| Compound | Space group | Method | Theoretical band gap in LAK [eV] |
|---|---|---|---|
| Ba$_{2}$Ga$_{3}$H$_{3}$Sn | P3m1, No. 156 | LAK | 0.16 |